## stillwellite-type LaGeBO₅ (P3₁)
r2SCAN results
calculated electronic band gap: 4.86 eV

## ZrNi3Si2 (C2/m)
r2SCAN results
ΔE_f: -0.77 eV/atom

## Al2SbAs (P-4m2)
r2SCAN+rVV10 results
{001} Wulff area fraction: 0.0 %

## Nb₁₆InBi₁₅O₆₄ (P1)
HSE06 results
bandgap calculated with spin–orbit coupling (SOC): 3.64 eV